r²SCAN+DMFT at 600 K with a fixed double counting predicts that MnFe4Si3 (Amm2, orthorhombic) has a light transmittance τ_v (metal film, thickness 10 nm, DMFT) of 31 %, a calculated paramagnetic-state gap in the dynamical mean-field theory calculation of optical properties of 0.0 eV, a DMFT optical conductivity integrated up to 0.5 eV, normalized to the band-structure value of 97 %, an α(5000 nm) from DMFT of 21.7 per μm, a reflectivity at 5000 nm (DMFT) of 80 % and a flat-surface solar absorptivity calculated by DMFT of 48.8 %.

r²SCAN+rVV10 gives Mg2Sn2As3P (C2) a net magnetic moment μ of 0.00 μ_B/atom.

an optimally tuned hybrid (PBE-based) predicts that cubic Mg2Ge has a short-range HFX fraction α_SR (tuned) of 20.5 % and a Wannier spread Ω of the orbital used for tuning of 4.48 Å².

r²SCAN+U gives Fe2GeO4 (Fd-3m) (temperature: 300, grain: 50) (remark: without scattering by spins) a phonon thermal conductivity κ_ph in the direction where it is highest, from the Boltzmann equation with r2SCAN+U at 300 K of 14.24 W m-1 K-1, an average κ_L at 300 K without isotope scattering (r2SCAN+U, phonon BTE) of 13.97 W m-1 K-1, a κ_ph,a (300 K, r2SCAN+U BTE) of 14.24 W m-1 K-1, a lattice thermal conductivity along the b axis at 300 K (BTE, r2SCAN+U) of 14.24 W m-1 K-1 and a c-axis lattice thermal conductivity at 300 K from the Boltzmann transport equation with r2SCAN+U of 13.05 W m-1 K-1.

Meep, on r²SCAN+rVV10 gives SmPdHg (P-62m) an extinction ratio of the wire grid at 248 nm of 20.3 dB and a wire-grid transmission for the passed polarisation at 248 nm of 43 %.

r²SCANh, of the electrons alone, at long wavelengths gives LiBi3O6 (P21/c, monoclinic) an optical anisotropy Δn of 0.043 and a refractive index of 2.334.

HSE06 hybrid DFT predicts that FeSi-type OsSi has a calculated direct band gap of 1.19 eV and a calculated band-gap energy (incl. SOC) of 0.77 eV. In experiments on it, the band gap is 0.34 eV (cubic) and the band gap is 0.34 eV (cubic FeSi type, 300 K).

r2SCAN meta-GGA gives L12 Cu3Al (Pm-3m) a shear modulus of 49 GPa and a Young's modulus of 132 GPa. When Cu3Al (bcc, Im-3m) is measured, the Young's modulus is 81.4 GPa (polycrystal, 873 K).